DD-PBE0 on HSE06 geometries gives interstitial Mo in m-HfO2 (charge -3, spin 1/2, about C1 symmetry, nucleus: Mo with 4 O at 2.10 to 2.23 Å and 6 Hf at 2.55 to 2.75 Å, part of the defect and with the most spin) (remark: transition-metal guests' couplings missed their lab check; this charge is never the stable one; the orbital term is left out, and may be large) an isotropic ⁹⁵Mo hyperfine coupling a of -167 MHz and an axial ⁹⁵Mo hyperfine coupling b (A∥ = a + 2b) of -18.8 MHz.